Simulation summary

Compound  Symmetry  Case  Theory  Remark  Result  lab value
alpha-WO3  P4/nmm  -  HSE06@PBE  -  theoretical band gap 2.21 eV  WO3 (P21/c): band gap 2.8 eV (approximate)
Nb3S3TeSe2  -  atomically thin sheet  PBEsol  doubtful  vacuum work function 5.35 eV  -